According to HSE06, thorium dichloride (P63/mmc) has a computed energy band gap of 0.46 eV.

According to r²SCAN+rVV10, Sr6Bi3O (Cmc21) has a computed energy band gap of 0.00 eV.

At the DD-r²SCANH with spin-orbit coupling level, NaTaO3 (R3c) shows a computed energy band gap of 5.09 eV. In the lab, NaTaO3 (orthorhombic, Pnma) shows a band gap of 4.1 eV (direct).

At the HSE06 level, boron nitride (Pm) shows a computed energy band gap of 2.11 eV. In the lab, BN (hexagonal, P63/mmc) shows a band gap of 6.0 eV.